DFT results

Calculations on hydrogen on the oxygen site in α-gallium oxide (R-3c) (charge state +1) with r2SCAN meta-GGA yield a H off-site displacement Δr of 0.27 angstrom.
With r2SCAN meta-GGA, we obtain for hydrogen on the arsenic site in gallium arsenide (uncharged defect, hydrogen relaxed away from the ideal site, effectively an interstitial with an adjacent vacancy) a H off-site displacement Δr of 1.03 angstrom.